gas-phase reaction SnF4(py) → SnF4 + pyridine, py: pyridine; a collision-limit estimate on CCSD(T)//PBE0-D3(BJ) (remark: not checked against measurements); log10 of an upper bound on the high-pressure rate constant in s⁻¹ at 200 °C: 4.0; log10 of an upper bound on the high-pressure rate constant in s⁻¹ at 300 °C: 6.5; log10 of an upper bound on the high-pressure rate constant in s⁻¹ at 400 °C: 8.2
gas-phase dissociation NSi2H6⁺ (rearranged) → SiH3N⁺ (rearranged) + SiH3, parent molecule: disilylaminyl radical; ωB97M-V//ωB97X-D3(BJ) (remark: not checked against measurements); D(0 K): 5.30 eV